Computed values

[r²SCAN on HSE06 geometries] diamond cubic Si (space group Fd-3m), interstitial Y, charge 0, spin 3/2, about Td symmetry, nucleus: Si with 4 Si at 2.33 to 2.35 Å, 4.56 Å from the atom with the most spin, mean of 12 alike (remark: the ground state is unsure; probably depends on the cell's size; the isotropic part lacks core polarization): ²⁹Si a_iso = -7.14 MHz, silicon-29 dipolar hyperfine coupling constant (A∥ − A_iso)/2 = 0.10 MHz
[HSE06 hybrid DFT] 3C-carborundum, H interstitial, 3C polytype, charge 0, spin 1/2, about Cs symmetry, nucleus: Si with 1 H at 1.66 Å and 3 C at 1.82 Å, with the most spin (remark: this charge is never the stable one; the cell is far too small for this state; the isotropic part lacks core polarization): ²⁹Si a_iso = -43.7 MHz, silicon-29 dipolar hyperfine coupling constant (A∥ − A_iso)/2 = -19.3 MHz
[PBEsol on HSE06 geometries] sinoite (disilicon dinitride oxide), missing O atom paired with a missing O atom, charge -1, spin 1/2, about Cs symmetry, nucleus: Si with 1 O at 1.64 Å and 3 N at 1.72 to 1.74 Å, 3.07 Å from the atom with the most spin, mean of 2 alike (remark: the isotropic part lacks core polarization): ²⁹Si a_iso = -18.7 MHz, silicon-29 dipolar hyperfine coupling constant (A∥ − A_iso)/2 = -0.67 MHz
[HSE06 hybrid DFT] low quartz (silicon(IV) oxide), P replacing Si paired with a missing Si atom, charge 0, spin 1/2, about C1 symmetry, nucleus: Si with 4 O at 1.61 to 1.62 Å, 3.11 Å from the atom with the most spin (remark: the isotropic part lacks core polarization): ²⁹Si a_iso = 0.06 MHz, silicon-29 dipolar hyperfine coupling constant (A∥ − A_iso)/2 = -0.42 MHz
[PBEsol on HSE06 geometries] β-trisilicon tetranitride (space group P6_3/m, hexagonal), antisite Si on the N sublattice paired with an O interstitial, charge 0, spin 1/2, on the N site with 3 Si at a mean 1.74 Å, about C1 symmetry, nucleus: Si with 1 N at 2.07 Å and 1 Si at 2.27 Å, part of the defect and with the most spin (remark: this charge is never the stable one; the isotropic part lacks core polarization): ²⁹Si a_iso = -6.43 MHz, silicon-29 dipolar hyperfine coupling constant (A∥ − A_iso)/2 = -79.1 MHz